{"formula": "polar orthorhombic (space group No. 29) Hf0.5Zr0.5O2 co-substituted with Gd (12.5% of cation sites) and Ge (6.25% of cation sites) plus compensating O-site vacancies (3.12% of O sites)", "case": "stress-free, one quasi-random Hf13Zr13Gd4Ge2O62 cell, single domain, axis 1 the long one and 3 along the polarization as counted from fluorite", "xc": "LDA", "remark": "not checked against measurements", "piezoelectric constant d33 [pm/V]": -2.7, "piezoelectric constant d31 [pm/V]": 4.2, "piezoelectric constant d32 [pm/V]": -2.0, "piezoelectric constant d15 [pm/V]": 12.8, "piezoelectric constant d24 [pm/V]": 17.3, "piezoelectric constant d33,f of a clamped film (along c) [pm/V]": -1.97}